Calculated properties

Q: What does HSE12 give for SnPtTe (Pca2₁, #29)?
A: The near-Fermi-level density of states (DOS, window half-width ≈ 0.4 eV) is 0.052 states/eV per atom.

Task: estimate the rVV10 result for substitutional Ga on the W site (Ga_W) (site 1 of 2) in VMoW₂Te₈ (Pmm2, #25) (1 in 4).
Answer: near-Fermi-level density of states (DOS, window half-width ≈ 0.4 eV) 0.344 states/eV per atom, spin polarization ratio near the Fermi energy 5.37 %, net spin magnetic moment per cell 1.323 μ_B and largest atomic spin magnetic moment 1.058 μ_B

Task: estimate the DFT-PBEsol result for a neutral missing Sn atom (V_Sn) (site 2 of 3) in Sn₃Ge₈C₃ (Cm, #8) (42-atom cell).
Answer: near-Fermi-level density of states (DOS, window half-width ≈ 0.4 eV) 0.183 states/eV per atom

Task: estimate the DFT-r2SCAN result for substitutional Zn on the Pt site (Zn_Pt) (next to 12 Pt) in CuPt₇ (Fm3̄m, #225) (1 in 28).
Answer: near-Fermi-level density of states (DOS, window half-width ≈ 0.4 eV) 1.017 states/eV per atom